Compound	Case	Functional	Remark	Transition level below conduction band (+1/-1) [eV]
substitutional chlorine impurity (Cl_O) in amorphous InGaZnO4	oxygen position formerly bound to one gallium (1.92 Å) and three zinc atoms (1.94, 1.99, 2.06 Å)	HSE06 (relaxed in HSE06)	a learned potential made the glass; not checked against measurements; one site in one model	-1.15